DFT results

[DFT-HSE06] NaBeP (No. 129): calculated band gap = 2.22 eV
[the Bethe-Salpeter equation (on r2SCAN's bands, from G0W0's gap)] K2PtH2 (Fddd), gap: G0W0: calculated photon energy of the first bright exciton (counted from G0W0's gap) = 2.42 eV
[DFT-PBE] Li5Ni3N3 (P-62m): magnetic moment = 0.00 μB per atom
[r2SCAN+rVV10] GaNbO4 (gallium niobate) (No. 12): formation energy = -2.60 eV per atom